Calculated properties

crystal & space group & case & method & remark & result \\
\hline
Pd$_3$RhCa$_2$Ge$_4$ & P-4m2 & neutral rhodium self-interstitial, 40-atom cell & DFT-r2SCAN & - & density of states within about 0.4 eV of the Fermi level 0.429 states/eV per atom \\
La3Ti2N6 & I4/mmm & - & DFT-HSE06 & - & density of states within about 0.4 eV of the Fermi level 0.198 states/eV per atom \\
ScY$_3$Te$_8$ & C2 & - & DFT-PBEsol & - & density of states within about 0.4 eV of the Fermi level 0.381 states/eV per atom; energy of mixing from ScTe2 and YTe2 in the Immm structure 7.325 meV/atom \\
In$_2$Pt & Fm-3m & substitutional tantalum impurity at the indium site, 12.5% Ta & DFT-HSE06 & doubtful: the k-mesh, or the interpolation on it, may be too coarse & density of states within about 0.4 eV of the Fermi level 0.330 states/eV per atom \\
InCu$_2$Rh & I-4m2 & neutral missing copper atom (site 2 of 2), 32-atom cell & DFT-r2SCAN & - & density of states within about 0.4 eV of the Fermi level 0.365 states/eV per atom \\
MnMo$_4$B$_2$Si & Fmmm & substitutional chromium impurity at the molybdenum site, 1 in 16 & HSEsol & not the ground state & density of states within about 0.4 eV of the Fermi level 0.370 states/eV per atom; spin polarisation near the Fermi level 26.59 %; net spin moment of the cell 14.18 μB; largest spin moment on one atom 3.252 μB \\
V$_2$TiSi$_6$ & C222 & substitutional chromium impurity at the vanadium site, 1 in 8 & MS-B86bl & - & density of states within about 0.4 eV of the Fermi level 0.370 states/eV per atom \\
Ti$_3$LaO$_7$ & P2$_1$/m & substitutional chlorine impurity at the oxygen site (site 5 of 7), 1 in 28 & WC & - & density of states within about 0.4 eV of the Fermi level 0.408 states/eV per atom \\